Computed values

trigonal YCaIO₆ (#163) by r²SCAN -> m* of holes parallel to the (001) plane 10 m₀, effective hole mass along the crystallographic c axis 3.7 m₀
cubic ordered SrHf₀.₅Zr₀.₅O₃ (#225) by r2SCAN shifted to the HSE06 gap -> threshold energy for direct absorption of 10 per micrometer 5.97 eV, coefficient of direct absorption for 589 nm light 0.00 per μm, theoretical maximum power conversion efficiency of a 0.5 μm thick solar cell from direct absorption 0.0 %